First-principles data

* TaIrO4 (P21/c): PBEsol E_f -1.80 eV atom⁻¹
* Ta₂NbCN₂ (Cm, no. 8): vdW-DF E_f -1.06 eV atom⁻¹
* Ag2CuSn (P3m1): RPBE E_f 0.17 eV atom⁻¹
* HfTi7Si8 (Pmmm): PBEsol E_f -0.60 eV atom⁻¹
* W2IrPt (Pmm2): revTPSS E_f -0.29 eV atom⁻¹
* PtNi₃Ge₂Si₂ (Pm, no. 6): PET-OMat-S (machine-learned potential) E_f -0.42 eV atom⁻¹
* ordered In₀.₁₂₅Al₀.₈₇₅N (Cm, no. 8): r2SCAN (remark: doubtful: it includes the strain energy of another functional's geometry) E_f -1.46 eV atom⁻¹
* MnN (Fm-3m): PBEsol E_f -0.39 eV atom⁻¹